DFT results

Crystal  Symmetry  Case  Functional  Remark  Directional harmonic mean hole mass ⟨1/mh*⟩⁻¹ [m_0]
SiO₂  Cc  +1.5% biaxial strain in the (001) plane  HSE  doubtful  2.425